DFT results

1. Ca5FePb3 (space group P63/mcm): r2SCAN meta-GGA average Bader charge of Ca 1.31 e, average Bader charge of Fe -0.75 e, average Bader charge of Pb -1.94 e
2. FrAcO2 (space group P63/mmc): r2SCAN meta-GGA electron effective mass m* 0.34 m_0
3. beta-GaS: r2SCAN+rVV10 mean Bader basin volume V_Bader of Ga 15.6 Å3, mean Bader basin volume V_Bader of S 27.5 Å3
4. MnPt12Sn3 (space group P4/mmm): r2SCAN meta-GGA logarithmic volume derivative of the magnetic moment 0.42, bulk modulus of elasticity 222 GPa
5. Ca2IrAgC (space group #123): r2SCAN meta-GGA average Bader charge of Ca 1.42 e, average Bader charge of Ir -0.65 e, average Bader charge of Ag -0.90 e, average Bader charge of C -1.28 e
6. LaNiAl4 (space group Pmma): r2SCAN meta-GGA atomic volume 18.3 Å³/atom
7. Nd3CoAlS7 (space group #173): r2SCAN meta-GGA (remark: 4f levels left out) calculated bandgap 0.79 eV
8. Ba2CuPoO6 (space group #225): HSE06 hybrid DFT size of the largest magnetic moment inside any copper atomic sphere 0.81 Bohr magnetons